compound	symmetry	system	functional	magnetic moment [μ_B/atom]
PuGaSn	P6/mmm	-	PBEsol	1.86
KReF6	Fm-3m	+3% uniaxial strain along [110], other dimensions held	WC	0.25
Mg2In3MnS8	R-3m	at 1.5 gigapascals	PBEsol	0.29
Co4Pt5	I4/mmm	-	SOGGA11	0.98